First-principles data

Compound  Space group  Method  Result
CuCs3F7  P4/mbm, tetragonal  DFT (r2SCAN)  resistivity × MFP, worst axis 880 ×10⁻¹⁶ Ω m²; degree of spin polarization of the current -97 %
ZnPt2NiSc4  R-3m, rhombohedral  DFT (r2SCAN)  resistivity × MFP, worst axis 11.3 ×10⁻¹⁶ Ω m²
SnAl2MgSr  Imm2, orthorhombic  DFT (r2SCAN)  resistivity × MFP, worst axis 39.1 ×10⁻¹⁶ Ω m²
Chevrel phase Mo6CdSe8  -  DFT (r2SCAN)  resistivity × MFP, worst axis 49.9 ×10⁻¹⁶ Ω m²
CuPdCo  P4/nmm, tetragonal  DFT (r2SCAN)  resistivity × MFP, worst axis 11.7 ×10⁻¹⁶ Ω m²; degree of spin polarization of the current 59 %
Nb6CoSn2  P-62m  DFT (r2SCAN)  resistivity × MFP, worst axis 33.2 ×10⁻¹⁶ Ω m²
SnGaZnSc  Pmmm, orthorhombic  DFT (r2SCAN)  resistivity × MFP, worst axis 12.1 ×10⁻¹⁶ Ω m²
Al5Sr3Ba2Ge  P-6m2, hexagonal  DFT (r2SCAN)  resistivity × MFP, worst axis 101 ×10⁻¹⁶ Ω m²
PtRh2Ru3  C2/m, monoclinic  DFT (r2SCAN)  resistivity × MFP, worst axis 6.78 ×10⁻¹⁶ Ω m²
CaPd2In4  Pnma  DFT (r2SCAN)  resistivity × MFP, worst axis 33.8 ×10⁻¹⁶ Ω m²
Zn5Mg4  I4/mmm, tetragonal  DFT (r2SCAN)  resistivity × MFP, worst axis 10.7 ×10⁻¹⁶ Ω m²
Al2Pt2Ti  Pmmn, orthorhombic  DFT (r2SCAN)  resistivity × MFP, worst axis 52.9 ×10⁻¹⁶ Ω m²
Zn2Al  P-3m1  DFT (r2SCAN)  resistivity × MFP, worst axis 8.42 ×10⁻¹⁶ Ω m²
AlAu4MgSc2  R-3m, rhombohedral  DFT (r2SCAN)  resistivity × MFP, worst axis 13.4 ×10⁻¹⁶ Ω m²
Bi8AuIr3  R-3, rhombohedral  r2SCAN+rVV10  resistivity × MFP, worst axis 25.3 ×10⁻¹⁶ Ω m²
Ag2BaP2  I4/mmm, tetragonal  DFT (r2SCAN)  resistivity × MFP, worst axis 72.9 ×10⁻¹⁶ Ω m²
Mg3Pd6Pt  P21/m  DFT (r2SCAN)  resistivity × MFP, worst axis 24.8 ×10⁻¹⁶ Ω m²
GaAgCuMg3Y3  P-6, hexagonal  DFT (r2SCAN)  resistivity × MFP, worst axis 27.3 ×10⁻¹⁶ Ω m²
InZnZrSc  Pmmm, orthorhombic  DFT (r2SCAN)  resistivity × MFP, worst axis 56.5 ×10⁻¹⁶ Ω m²
Pd7InGe2  I4/mmm  DFT (r2SCAN)  resistivity × MFP, worst axis 18.1 ×10⁻¹⁶ Ω m²
SnPd3Mn  C2/c, monoclinic  DFT (r2SCAN)  resistivity × MFP, worst axis 25.9 ×10⁻¹⁶ Ω m²
IrPt2Se6  C2/m, monoclinic  r2SCAN+rVV10  resistivity × MFP, worst axis 100 ×10⁻¹⁶ Ω m²
RhNiLa2Ge4  Amm2, orthorhombic  DFT (r2SCAN)  resistivity × MFP, worst axis 36.6 ×10⁻¹⁶ Ω m²
Y4Se2S  R-3m  r2SCAN+rVV10  resistivity × MFP, worst axis 26.7 ×10⁻¹⁶ Ω m²; degree of spin polarization of the current -18 %